Computed values

crystal & system & method & remark & result \\
\hline
AlN (wurtzite), Li content 4.17% and Hf content 8.33% of cation sites & zero stress, single Al42Hf4Li2N48 SQS, lowest-energy unconstrained switching path found, 48 f.u. reversed & HSE06 on r2SCAN+rVV10 geometries & - & calculated E_gap (at the transition state) 4.2 eV \\
Ba-substituted perovskite SrTiO3 (4 Ba on Sr sites per 8 formula units) & one quasi-random cell, (110) film at 0% biaxial strain, space group Cc & HSE06 on r2SCAN+rVV10 geometries & not checked against measurements; for one orientation of the dopants & calculated E_gap 3.6 eV \\
orthorhombic antipolar HfO2 (space group No. 61, Pbca) containing indium on 6.25% of its cation sites and charge-balancing oxygen vacancies on 1.56% of its O sites & -2% biaxial strain relative to the polar phase's (001) plane, lowest-energy orientation for this phase, one Hf30In2O63 SQS cell & PBEsol & not checked against measurements & calculated E_gap (counting any defect levels) 3.7 eV \\
rs-MgO (16-f.u. supercell, 8 Mg replaced with Be) & energetically most favorable arrangement found, stress-free cell (I41/a) & HSE06 on r2SCAN+rVV10 geometries & not checked against measurements; the rock-salt cell is probably only metastable; the rock-salt cell is far from its ideal form & calculated E_gap 6.7 eV \\
polar orthorhombic (Pca21) Hf0.5Zr0.5O2 & clamped to the polar phase's (101) plane at -3% biaxial strain, in its own lowest orientation, one quasi-random Hf16Zr16O64 cell & HSE06 on r2SCAN+rVV10 geometries & not checked against measurements & calculated E_gap 5.8 eV \\
AlN:Ca,Zr (16.7 and 16.7 cat%, respectively), layered hexagonal structure with the layers fixed flat & lattice-matched in plane to wurtzite (0001), biaxially strained by -1%, one SQS supercell (Al32Ca8Zr8N48) & HSE06 on r2SCAN+rVV10 geometries & this method missed its lab check & calculated E_gap (counting any defect levels) 2.2 eV \\
a bilayer of MoSSe (S-Mo-Se from the bottom) on MoSSe (Se-Mo-S from the bottom) in AbA BcB stacking & under a vertical pressure of 8 GPa, sites lettered from the bottom, anions in capitals & r2SCAN+rVV10 & not checked against measurements & calculated E_gap 0.4 eV \\
O-deficient monoclinic ZrO2 (P21/c) with 3.12% of O sites vacant and uncompensated & sharing the in-plane lattice of the polar phase's (001) film at -2% biaxial strain, in the orientation where its own energy is lowest, Zr32O62 computational cell & PBEsol & not checked against measurements & calculated E_gap (counting any defect levels) 0.6 eV \\